Computed values

We ran HSE06+BSE on SiH4 (C2/c) (under an applied pressure of 8 GPa) and found that its E_b (lowest direct exciton) is 0.510 eV, its energy of the first bright exciton is 5.680 eV, its reflectivity R(λ = 589 nm) is 13.44 % and its real refractive index (589 nm) is 2.157.

We ran PBEsol on Ta3Pt2Ni (P21/m) and found that its Debye temperature from elastic constants is 222.8 K.